Computed values

transition-state theory on PBE0-D3(BJ) gives the gas-phase reaction MoCl4(PMe3)2 + H2 → MoHCl3(PMe3)2 + HCl (remark: not checked against measurements; oxidative addition wasn't searched) a log10 of the pseudo-first-order rate coefficient (s⁻¹) at 200 °C under 100 Pa of the co-reactant of -7.9, a log10 of the pseudo-first-order rate coefficient (s⁻¹) at 300 °C under 100 Pa of the co-reactant of -5.9 and a log10 of the pseudo-first-order rate coefficient (s⁻¹) at 400 °C under 100 Pa of the co-reactant of -4.4.